Computed values

hybrid DFT (HSE06) gives the neutral vanadium vacancy in VSiSb [P4/nmm, tetragonal] (24-atom cell, μi = μi(pure element)) (remark: doubtful: it includes the strain energy of another functional's geometry) a formation energy E_f of 2.89 eV. DFT (LDA) predicts that a neutral oxygen interstitial defect in In₆AlP₅Sb₂ [P1, triclinic] (28-atom cell, μi = μi(pure element)) (remark: doubtful: it includes the strain energy of another functional's geometry) has a formation energy E_f of -3.29 eV. DFT (LDA) gives a neutral O vacancy (site 1 of 2) in YGe2TaO8 [I-4m2] (36-atom cell, from the pure elements) (remark: doubtful: it includes the strain energy of another functional's geometry) a formation energy E_f of 3.75 eV. PET-OMat-S (machine-learned potential) gives the neutral platinum vacancy in Hf₂VPtN [P4/mmm, tetragonal] (30-atom cell, μi = μi(pure element)) a formation energy E_f of 4.21 eV. DFT-PBEsol predicts that a neutral oxygen interstitial defect in Fe₈Al [I4/mmm, tetragonal] (supercell of 27 atoms, under aluminum-rich conditions) has a formation energy E_f of -0.57 eV. DFT (LDA) gives neutral selenium on the scandium site in YScSe₂ [P4/mmm, tetragonal] (32-atom cell, μi = μi(pure element)) (remark: doubtful: it includes the strain energy of another functional's geometry) a formation energy E_f of 0.68 eV. mBEEF predicts that a neutral Hf vacancy in B33 HfPt [Cmcm] (24-atom cell, Hf-rich) (remark: doubtful: it includes the strain energy of another functional's geometry) has a formation energy E_f of 4.28 eV. PET-OMat-S (machine-learned potential) gives the neutral manganese vacancy in MnAu₅Zn₂ [Pbam, orthorhombic] (32-atom cell, μi = μi(pure element)) a formation energy E_f of 0.34 eV.